First-principles data

1. gas-phase ion-pair formation e⁻ + SiMe2Cl2 → SiMeCl2⁺ + CH3⁻ + e⁻: CCSD(T)//ωB97X-D3(BJ) (remark: not checked against measurements) thermochemical onset at 0 K 11.20 eV
2. removal of one hydrogen atom from an isolated BH3(CO) molecule to leave BH2(CO): CCSD(T)//ωB97X-D3(BJ) (remark: not checked against measurements) bond dissociation energy D_0 3.34 eV
3. two-atom system of uncharged Na and Nb in free space, lowest electronic state found, relative to the separate atoms: scalar-relativistic ωB97M-V (remark: not checked against measurements) interatomic potential energy U(r) at r = 1.1 Å 56.97 eV, interatomic potential energy U(r) at r = 1.2 Å 38.32 eV, interatomic potential energy U(r) at r = 1.3 Å 25.43 eV, interatomic potential energy U(r) at r = 1.4 Å 16.88 eV, interatomic potential energy U(r) at r = 1.5 Å 11.28 eV, interatomic potential energy U(r) at r = 1.6 Å 7.612 eV
4. Si, tellurium–vacancy defect pair (Te_Si–V_Si), charge +1, spin 1/2, about Cs symmetry, nucleus: Si with 4 Si at 2.36 Å, 3.81 Å from the atom with the most spin: r²SCAN on HSE06 geometries (remark: the isotropic part lacks core polarization) ²⁹Si isotropic hf coupling (A_xx + A_yy + A_zz)/3 -26.9 MHz, ²⁹Si anisotropic HFCC A_aniso (A∥ = A_iso + 2A_aniso) -4.78 MHz
5. CH2CHCC/β-Mo2N(001) (mixed Mo/N termination): optB88-vdW//rev-vdW-DF2 (remark: the same calculation in rev-vdW-DF2 missed its lab check; the program warned about an electronic state) formation energy referenced to gas-phase CH4 and H2 3.74 eV
6. reaction Ru(CH2CHCHCH2)(PhEt)(g) → Ru(s) + 8 C(s) + 4 CH4(g), PhEt: ethylbenzene: rev-vdW-DF2 (remark: this method missed its lab check, putting depositions too far uphill) ΔE_rxn (electronic) -5.20 eV, Gibbs free energy of reaction at 200 °C and 1 bar partial pressure of each gas -7.10 eV, Gibbs free energy of reaction at 300 °C and 1 bar partial pressure of each gas -7.46 eV, Gibbs free energy of reaction at 400 °C and 1 bar partial pressure of each gas -7.79 eV
7. initially clean W(110) after adsorption of 10.6 H atoms per nm², 0.85 nm² cell: r²SCAN+rVV10 (remark: this method missed its lab check on level shifts) work function 4.58 eV, Δφ vs. the unmodified surface -0.36 eV
8. Si4O5N2 on Si(001), O atom (bonded to 2 Si at 1.64 to 1.67 Å with an angle of 119°; 0.3 Å from the defect's centre; 1.3 Å into the amorphous Si4O5N2 from the interface) at an N vacancy (charge +1; 1.0 Å into the amorphous Si4O5N2 from the interface) in a stack: PBEsol ΔSCF on HSE06 geometries (remark: atoms' shifts narrowly missed their lab check; one small model of the interface; atoms move off their sites) O 1s core-level shift (CLS) referenced to the same atom in the defect-free cell 1.22 eV, initial-state component of the O 1s CLS vs. the same atom in the defect-free cell 0.60 eV, screening part of the defect-induced O 1s core-level shift (same atom, with vs. without the defect) 0.62 eV
9. perovskite SrZrO3:Ca (2 Ca_Sr per 8 f.u.), one quasi-random cell, stress-free, space group P21/m, pseudocubic axes a ≤ b ≤ c: DFT-LDA (remark: the same calculation in PBEsol on the r2SCAN+rVV10 structure missed its lab check) electronic dielectric constant along a 4.64, high-frequency dielectric constant along b 4.67, high-frequency relative permittivity parallel to the c axis 4.71
10. antipolar orthorhombic (Pbca) Hf0.5Zr0.5O2 with Lu on 18.8% of the cation sites and compensating vacancies on 4.69% of the O sites, stress-free, one quasi-random Hf13Zr13Lu6O61 cell: r²SCAN+rVV10 (remark: a more distorted form of the stress-free antipolar phase is lower) volume per cation 33.88 Å3
11. bare Ru(0001), reaction Ta(NMe2)5 → Ta(NMe2)4* + NMe2* (Ta(NMe2)5 = pentakis(dimethylamido)tantalum) at a full inhibitor layer of aniline (bound by aniline → C6H6N* + ½ H2; 1.9 per nm²), 1.57 nm² cell: optB88-vdW//r²SCAN+rVV10 (remark: not checked against measurements; a product has no bond to the surface, and might desorb) reaction energy with the products still adsorbed, referenced to the separated reactants -0.55 eV
12. β-Si3N4(0001) slab capped with 6.0 NH2/nm² and 6.0 NH/nm², etch step (*N)SnF3 + HF(g) → *NH + SnF4(g) (HF breaking the last Sn-N back bond; once the site has reacted with 2 HF; Sn in place of the reacting Si atom; the site also has a dative bond to *NH; the site also has a dative bond to *NH2), 1.50 nm² cell: r²SCAN+rVV10 HOMO level of the slab before the etch step (E_vac = 0) -5.31 eV, energy of the lowest unoccupied state of the initial slab, referenced to vacuum -1.22 eV, E_HOMO − E_vac of the slab (after the step, any gaseous product desorbed) -4.52 eV, lowest unoccupied energy level of the slab relative to vacuum after the reaction step and removal of any gaseous product -0.64 eV
13. TiCl4 adsorbed on InP(100)-(2×2), ending in P dimers with one H each, coverage 0.72 per nm², intact: ωB97M-V//r²SCAN+rVV10 (remark: not checked against measurements) binding energy to the surface (negative if bound) -1.14 eV
14. cubic AlP, fluorine replacing phosphorus (F_P), charge +2, F relaxed off the site, no free-carrier scattering, 1e20 defects/cm³: HSE06 (partly with r²SCAN force constants) + T-matrix and Boltzmann transport (remark: the same calculation in r2SCAN missed its lab check on dopants that give free carriers; the defect's scattering is probably a little low) mean defect scattering rate of 1 THz phonons 0.41 ns⁻¹, mean defect scattering rate of 1.5 THz phonons 2.5 ns⁻¹, mean defect scattering rate of 2 THz phonons 10 ns⁻¹, mean defect scattering rate of 3 THz phonons 100 ns⁻¹, mean defect scattering rate of 4 THz phonons 140 ns⁻¹, mean defect scattering rate of 6 THz phonons 140 ns⁻¹
15. the gas-phase ion-pair formation e⁻ + GeF2(NH2) → GeF(NH2)⁺ + F⁻ + e⁻: CCSD(T)//ωB97X-D3(BJ) (remark: not checked against measurements) thermochemical onset at 0 K 9.51 eV
16. hydroxylated α-Al2O3(0001) (15.3 μ-OH nm⁻²) after adsorbing 4.4 HCl nm⁻², reaction HCl(g) → HCl(surface, split or whole), 1.37 nm² cell: r²SCAN+rVV10 (remark: not checked against measurements) integral reaction energy at this coverage, averaged from zero coverage -0.72 eV, avg. reaction energy, initial coverage 2.9 nm⁻², final coverage as stated -0.57 eV
17. amorphous SiO2 with 4.1 OH per nm², reaction O-H* + Hf(NMe2)4 → O-Hf(NMe2)3* + HNMe2 (Hf(NMe2)4 = tetrakis(dimethylamido)hafnium) at a full inhibitor layer of butylphosphonic acid (bound by BuPO3H2 + OH* → PC4H10O3* + H2O; 3.4 per nm²), less one molecule per cell,, 1.45 nm² cell: ωB97M-V//r²SCAN+rVV10 (remark: not checked against measurements; a higher saddle may lie on the way; an unconfirmed saddle; one patch of a glass that a learned potential made; the slab has a lower form) transition-state level, with the zero of energy at the separated reactants -1.35 eV, activation barrier relative to the adsorbed state 0.19 eV
18. CuAl in C2/m, (100) surface, outer planes as cut: Cu/Al/Al/Cu at depths of 0.0/0.1/0.5/1.3 Å, axes: 12.1 × 4.1 × 6.9 Å: optB88-vdW//rev-vdW-DF2 (remark: not checked against measurements) surface energy 1.4 J/m²
19. clean (001) facet of m-HfO2, etch step (*Cl)3(*O)(*OH)HfCl → the surface without it + HfCl4(g) (HfCl4 leaving; once the site has reacted with 4 HCl), 1.06 nm² cell: rev-vdW-DF2//r²SCAN+rVV10 (remark: not checked against measurements; it's only for a move to another site; the surface is metastable, as it has a lower form) energy of reaction to the adsorbed products, desorption energy not included -1.09 eV
20. the reaction CCH2CH2CCCH2CHC* → CCH2CH2CCCHCHC* + H* on Ir(111): harmonic transition-state theory on rev-vdW-DF2 (remark: this method missed its lab check on barriers) log10(k_1/s⁻¹), forward step, T = 200 °C 3.6, log10(k_1/s⁻¹), forward step, T = 300 °C 5.4, log10(k_1/s⁻¹), forward step, T = 400 °C 6.6, log10 of the reverse reaction rate per site in s⁻¹ at unit coverages and 300 °C 4.2
21. wurtzite-phase ZnO(0001) ALD starting surface with 5.6 bridging hydroxyls (OH) per nm², reaction O-H* + ZnMe2 → O-ZnMe* + CH4 (first ligand exchange), 1.08 nm² cell: r²SCAN+rVV10 (remark: not checked against measurements; the polar slab has an unscreened field) adsorption energy before reaction (negative if bound) -1.14 eV, E_rxn (separated products vs. separated reactants) -1.32 eV, energy of reaction from isolated reactants to adsorbed products, before any product desorbs -1.58 eV, desorption energy of the gas-phase product 0.25 eV
22. gaseous SiMeF, name: fluoro(methyl)silicon: ωB97X-D3(BJ) Si–C distance 1.886 Å, Si–F distance 1.625 Å, C–Si–F angle 98 °
23. GaInO4Zn in P2/m, silicon–zinc defect pair (Si_Ga–Zn_Ga), Ga and Zn ordered in rows, charge +1, spin 1/2, about C1 symmetry, nucleus: In with 6 O at 2.16 to 2.23 Å, 4.63 Å from the atom with the most spin: r²SCAN on HSE06 geometries (remark: the isotropic part lacks core polarization) ¹¹⁵In isotropic hyperfine constant -28.7 MHz, ¹¹⁵In dipolar hyperfine coupling T (A∥ = A_iso + 2T) 0.53 MHz
24. polar orthorhombic (Pca21) Hf0.5Zr0.5O2 with Ti on 9.38% of the cation sites, stress-free, one quasi-random Zr15Hf14Ti3O64 cell, single domain, axis 1 the long one and 3 along the polarization as counted from fluorite: GGA-PBEsol (remark: not checked against measurements) e33 -2.31 C/m², e31 -3.51 C/m², e32 -2.59 C/m², e15 -0.53 C/m², e24 0.62 C/m²